First-principles data

Within SevenNet-0 (machine-learned potential), a neutral vacant Ge site in MgLaPtGe2 (I-4m2) (25-atom cell, from the pure elements) is found to have a ΔEf of 0.72 eV.
Within r2SCAN meta-GGA, a Ca substitutional on La in La2Rh3AuSb4 (C222) (1 in 6) is found to have a density of states N(E) averaged over approximately EF ± 0.4 eV of 0.476 states/eV per atom.
Within DD-r²SCANH, a Se substitutional on S (site 2 of 3) in beta-LaS2 (1 in 32) is found to have a theoretical widest DOS gap near the Fermi level EF of 1.448 eV and a theoretical gap between the highest occupied and lowest unoccupied levels of 1.448 eV.
Within DFT (PBEsol), the (11-20) surface of TaNb2VN4 (P3m1) (5.8 Å film) is found to have a magnetization M of 0.02 μB/atom.
Within HSE06 hybrid DFT, GaPS3Se (P1) is found to have a theoretical band gap of 3.18 eV.
Sb2SSeTe (Cm) was studied in rVV10, where its formation energy equals -0.22 eV atom⁻¹.
Within r2SCAN meta-GGA, a Na substitutional on Ba (5-fold site) in Ba2OFAt (C2/m) (1 in 12) is found to have a theoretical widest DOS gap near the Fermi level EF of 2.932 eV and a theoretical gap between the highest occupied and lowest unoccupied levels of 0.588 eV.
The (100) facet of Ti3MoC4 (I4/mmm) (4.3 Å film) was studied in PET-OMat-S (machine-learned potential), where its surface energy γ equals 1.56 J m⁻².
Within r²SCAN+rVV10, a neutral Rh-on-Co antisite in SrRhCoSi2 (I-4m2) (25-atom cell, from the pure elements) is found to have a ΔEf of -1.36 eV.
Within MACE-MPA-0 (machine-learned potential), the (001) facet of MgHgO2 (C2/c) (10.7 Å film) is found to have a surface energy γ of 0.28 J m⁻².
A neutral P-on-Hg antisite defect in Cs4HgP2 (R-3m) (28-atom cell) was studied in DFT (PBEsol) (remark: doubtful), where its theoretical widest DOS gap near the Fermi level EF equals 0.505 eV.
BaRh2Zn (R-3m) was studied in DFT (PBEsol), where its bulk elastic modulus equals 80 GPa.
A S substitutional on Te (next to 4 Hg) in CdHgSeTe (P-4m2) (1 in 8) was studied in PET-OMat-S (machine-learned potential), where its substitutional energy equals 0.12 eV.
The (010) facet of K2VCl3F (Immm) (4.9 Å film) was studied in HSE06 hybrid DFT (remark: not the ground state), where its theoretical band gap equals 3.14 eV.
Within r2SCAN meta-GGA, KLiHgF6 (P312) is found to have a formation energy of -1.91 eV atom⁻¹.
The (110) facet of Ni4AgAl5 (P4/mmm) (6.1 Å film) was studied in BEEF-vdW, where its density of states N(E) averaged over approximately EF ± 0.2 eV equals 0.466 states/eV per atom.